Simulation summary

isolated Rh adatom on Rh(111) with 0.25 ML O by transition-state theory on r2SCAN+rVV10 (remark: not checked against measurements; the slab's magnetism may be an artefact; the added element's arrangement is assumed; the prefactor is assumed, and may be tenfold off) → hopping rate per path in the easiest direction at 25 °C 560000 s⁻¹, hopping rate per path in the easiest direction at 100 °C 1.8e+07 s⁻¹, hopping rate per path in the easiest direction at 250 °C 1e+09 s⁻¹, hopping rate per path in the easiest direction at 400 °C 1.1e+10 s⁻¹